First-principles data

r2SCAN+U predicts that monoclinic CuV5O12 in C2, no. 5 has a theoretical least direct gap of 0.24 eV.

DFT-r2SCAN predicts that the monoclinic BaCuTe2(1 0 -2) surface in P21/c, no. 14 has an ionization potential of 4.60 eV.

DFT-r2SCAN gives the cubic MnIr7(1 1 1) surface in Fm-3m, no. 225 a surface energy of 2.43 J/m2.

r2SCAN+U gives Na32Mn7HfO32 in P1 (remark: the magnetic order is undecided) a magnetic moment of 0.29 μB/atom.

DFT-r2SCAN predicts that tetragonal Zr3Ge2 in P4/mbm, no. 127 has an elongation of the equilibrium shape of 1, a flatness of the equilibrium shape of 1.01, a share of the equilibrium shape on its main form of face of 45 %, a mean surface energy of the equilibrium shape of 1.85 J/m², a formation energy of a 5 nm particle of -0.614 eV per atom and a sphericity of the equilibrium shape of 0.96.

DFT-r2SCAN predicts that the (102) surface of ZrNb in P4/nmm (slab: large) has an adsorption energy of F by r2SCAN of -2.984 eV.

r2SCAN+rVV10 gives NiAs-type TiAs an elongation of the equilibrium shape of 1.12, a flatness of the equilibrium shape of 1, a share of the equilibrium shape on its main form of face of 29 %, a mean surface energy of the equilibrium shape of 1.60 J/m², a formation energy of a 5 nm particle of -0.854 eV per atom and a sphericity of the equilibrium shape of 0.96.

r2SCAN+rVV10 predicts that the (11-20) surface of PdBi in P63/mmc has a surface energy of 0.97 J/m2.

DFT-r2SCAN predicts that hexagonal ordered W0.75Mo0.25S2 in P-6m2, no. 187 has a magnetic moment of 0.00 μB/atom.

r2SCAN+U predicts that rhombohedral Li3Cr3TiO8 in R-3m, no. 166 has a density of 4.10 g/cm³ and an energy above competing phases of 45 meV/atom.

DFT-r2SCAN gives tetragonal Ru3AuAl4 in P4/mmm, no. 123 a bulk modulus of 196 GPa.

r2SCAN+rVV10 predicts that rhombohedral In2S3 in R-3m, no. 166 has a density of 4.83 g/cm³, an energy above competing phases of 32 meV/atom and a cohesive energy of 3.64 eV/atom. As measured, In2S3 (I41/amd) has a density of 4.63 g/cm³ and a cohesive energy of 3.45 eV per atom (heats of formation).